Simulation summary

Within r2SCAN+rVV10, Sr-substituted polar orthorhombic HfO2 with Sr on 6.25% of cation sites and 3.12% of the O sites vacant to compensate it ((001) film, -2% biaxial strain, Hf30Sr2O62 SQS cell, single domain, axis 1 = long axis, axis 3 ∥ P (fluorite reference)) (remark: not checked against measurements) is found to have a piezoelectric tensor component e33 of -0.97 C/m2, a piezoelectric tensor component e31 of -0.78 C/m2, a piezoelectric tensor component e32 of -1.76 C/m2, a piezoelectric tensor component e15 of -0.06 C/m2 and a piezoelectric tensor component e24 of 0.55 C/m2. Within DFT-HSE06, polar orthorhombic (Pca21) HfO2 with Al on 12.5% of the cation sites and compensating vacancies on 3.12% of the O sites, with the dopants filling adjacent cation planes in turn, normal to the polar phase's b axis (stress-free, Hf28Al4O62 cell, single domain, axis 1 the long one and 3 along the polarization as counted from fluorite) (remark: not checked against measurements) is found to have a piezoelectric tensor component e33 of -1.62 C/m2, a piezoelectric tensor component e31 of -1.84 C/m2, a piezoelectric tensor component e32 of -1.27 C/m2, a piezoelectric tensor component e15 of -0.63 C/m2 and a piezoelectric tensor component e24 of 0.40 C/m2. Within DFT (LDA), wurtzite GaN with Gd on 8.33% of the cation sites ((0001) film at 0% biaxial strain, one quasi-random Ga44Gd4N48 cell, single domain) (remark: not checked against measurements) is found to have a piezoelectric tensor component e33 of 1.09 C/m2, a piezoelectric tensor component e31 of -0.52 C/m2, a piezoelectric tensor component e15 of -0.33 C/m2 and an effective thin-film piezoelectric coefficient e31,f of -0.89 C/m2. w-GaN:Gd with Gd at 33.3% of cation sites ((0001) film, biaxial strain ε = -2%, one Ga32Gd16N48 quasirandom cell, no domain walls) was studied in r2SCAN+rVV10 (remark: not checked against measurements), where its piezoelectric tensor component e33 equals 1.00 C/m2, its piezoelectric tensor component e31 equals -0.77 C/m2, its piezoelectric tensor component e15 equals -0.59 C/m2 and its effective thin-film piezoelectric coefficient e31,f equals -1.26 C/m2. Within r2SCAN+rVV10, vacancy-compensated, anion-doped Pca2₁ ZrO2 with N on 3.12% of anion sites and 1.56% of O sites empty (epitaxial (111) film, +2% in-plane biaxial strain, Zr32O61N2 supercell, single domain, 1 = long axis, 3 = direction of P with fluorite as reference) (remark: not checked against measurements) is found to have a piezoelectric tensor component e33 of -1.19 C/m2, a piezoelectric tensor component e31 of -2.00 C/m2, a piezoelectric tensor component e32 of -1.79 C/m2, a piezoelectric tensor component e15 of -0.28 C/m2 and a piezoelectric tensor component e24 of 0.77 C/m2. ZnO in the wurtzite structure (biaxially strained (-3%) (0001) film, monodomain state) was studied in DFT-PBEsol (remark: not checked against measurements), where its piezoelectric tensor component e33 equals 0.94 C/m2, its piezoelectric tensor component e31 equals -0.87 C/m2, its piezoelectric tensor component e15 equals -0.62 C/m2 and its effective thin-film piezoelectric coefficient e31,f equals -1.29 C/m2. Within DFT-r2SCAN, w-Al0.75Sc0.25N:Lu with Lu at 8.33% of cation sites (zero stress, one Al32Sc12Lu4N48 special quasirandom structure (SQS), single-domain) (remark: not checked against measurements) is found to have a piezoelectric tensor component e33 of 2.32 C/m2, a piezoelectric tensor component e31 of -0.71 C/m2, a piezoelectric tensor component e15 of -0.25 C/m2 and an effective thin-film piezoelectric coefficient e31,f of -2.04 C/m2. cation-codoped polar orthorhombic ZrO2 containing Ba (3.12% of cation sites) and Ta (6.25% of cation sites) (stress-free, one Zr29Ta2BaO64 SQS, monodomain, 1 = long axis, 3 = polarization direction with fluorite as the nonpolar reference) was studied in DFT-PBEsol (remark: not checked against measurements), where its piezoelectric tensor component e33 equals -1.64 C/m2, its piezoelectric tensor component e31 equals -1.87 C/m2, its piezoelectric tensor component e32 equals -1.81 C/m2, its piezoelectric tensor component e15 equals -0.23 C/m2 and its piezoelectric tensor component e24 equals 0.85 C/m2. Within DFT-PBEsol, Pca2₁ HfO2 with 12.5% Te on the cation sites (stress-free, one Hf28Te4O64 SQS, monodomain, 1 = long axis, 3 = polarization direction with fluorite as the nonpolar reference) (remark: not checked against measurements; functionals disagree widely) is found to have a piezoelectric tensor component e33 of -0.83 C/m2. Pca2₁ HfO2 with 18.8% Ti on the cation sites (stress-free, one Hf26Ti6O64 SQS, monodomain, 1 = long axis, 3 = polarization direction with fluorite as the nonpolar reference) was studied in DFT-HSE06 (remark: not checked against measurements; functionals disagree widely), where its piezoelectric tensor component e33 equals -2.87 C/m2. w-AlN:Sc with Sc at 33.3% of cation sites ((0001) film, biaxial strain ε = -1%, one Al32Sc16N48 quasirandom cell, no domain walls) was studied in DFT (LDA) (remark: not checked against measurements), where its piezoelectric tensor component e33 equals 2.43 C/m2, its piezoelectric tensor component e31 equals -0.82 C/m2, its piezoelectric tensor component e15 equals -0.33 C/m2 and its effective thin-film piezoelectric coefficient e31,f equals -2.45 C/m2. wurtzite AlN alloyed with Mg and Ta at 25% and 12.5% of the cation sites, respectively ((0001) film, biaxial strain ε = +3%, one Al30Mg12Ta6N48 quasirandom cell, no domain walls) was studied in DFT-r2SCAN (remark: not checked against measurements; functionals disagree widely), where its piezoelectric tensor component e33 equals 3.17 C/m2. Eu-substituted polar orthorhombic HfO2 with Eu on 12.5% of cation sites and 3.12% of the O sites vacant to compensate it (stress-free, one Hf28Eu4O62 SQS, monodomain, 1 = long axis, 3 = polarization direction with fluorite as the nonpolar reference) was studied in DFT-r2SCAN (remark: not checked against measurements), where its piezoelectric tensor component e33 equals -0.83 C/m2, its piezoelectric tensor component e31 equals -0.79 C/m2, its piezoelectric tensor component e32 equals -1.12 C/m2, its piezoelectric tensor component e15 equals 0.05 C/m2 and its piezoelectric tensor component e24 equals 0.62 C/m2. Within DFT-r2SCAN, w-Al0.67Sc0.33N:Ga with Ga at 16.7% of cation sites (zero stress, one Al24Sc16Ga8N48 special quasirandom structure (SQS), single-domain) (remark: not checked against measurements) is found to have a piezoelectric tensor component e33 of 2.23 C/m2, a piezoelectric tensor component e31 of -0.67 C/m2, a piezoelectric tensor component e15 of -0.24 C/m2 and an effective thin-film piezoelectric coefficient e31,f of -1.97 C/m2. Y-doped, O-deficient Pca2_1 Hf0.5Zr0.5O2 with Y on 6.25% of cation sites and O vacancies on 1.56% (charge-compensating) plus 3.12% (uncompensated) of the O sites (stress-free, one Hf15Zr15Y2O61 SQS, monodomain, 1 = long axis, 3 = polarization direction with fluorite as the nonpolar reference) was studied in DFT (LDA) (remark: not checked against measurements), where its piezoelectric tensor component e33 equals -1.88 C/m2, its piezoelectric tensor component e31 equals -0.74 C/m2, its piezoelectric tensor component e32 equals -1.43 C/m2, its piezoelectric tensor component e15 equals -0.09 C/m2 and its piezoelectric tensor component e24 equals 0.69 C/m2. Within DFT-PBEsol, wurtzite GaN alloyed with Mg and Si at 16.7% and 16.7% of the cation sites, respectively ((0001) film, biaxial strain ε = +2%, one Ga32Mg8Si8N48 quasirandom cell, no domain walls) (remark: not checked against measurements) is found to have a piezoelectric tensor component e33 of 1.21 C/m2, a piezoelectric tensor component e31 of -0.27 C/m2, a piezoelectric tensor component e15 of -0.18 C/m2 and an effective thin-film piezoelectric coefficient e31,f of -0.63 C/m2.